{"formula": "Si2H6* → SiH3SiH2* + H* on Mo(321) already carrying 6.3 × 10¹⁴ I adatoms/cm²", "case": "cell cross-section 1.11 nm^2", "xc": "RPBE//rev-vdW-DF2", "remark": "the layer rearranges into a higher form than its reference, and a lower one may exist; the saddle is mainly another motion than the bond's breaking", "energy of the activated complex relative to the reactant in the gas phase [eV]": 0.09}